YCu$_2$Al$_3$ intermetallic (space group P6/mmm), Hg dopant on an Al site, 1 of 18 replaced | GAM | density of states within about 0.4 eV of the Fermi level 0.263 states/eV per atom